Calculated properties

[ωB97X-D3(BJ)] gaseous SiHBr2I⁻, doublet, anion of: dibromoiodosilane: largest Br-Si-H angle = 101 degrees, smallest Br-Si-I angle = 101 degrees, largest Br-Si-I angle = 152 degrees, H-Si-I angle = 95 degrees